Computed values

evGW0@PBEsol gives Cd₆TiO₈ (space group Fm-3m) (at 2 GPa) a calculated band gap of 1.19 eV.